Simulation summary

## BiCsF6K2 [R3], at 1.5 GPa
GW (G0W0 from r2SCAN) results
theoretical energy gap: 7.73 eV

## Rb2ZnSnTe4 [I-42m]
DFT-PBEsol results
remark: doubtful
ε∞ (isotropic average): 8.126
directionally averaged long-wavelength refractive index: 2.851

## Be2HgSe4Zn [Cm], +3.6% shear strain between [100] and [010]
HISS results
theoretical smallest direct gap: 2.446 eV

## Ta2Si [I4/mcm], -1.2% biaxial strain in the (110) plane
PET-OMAD-S (machine-learned potential) results
atomic volume: 15.6 Å³ per atom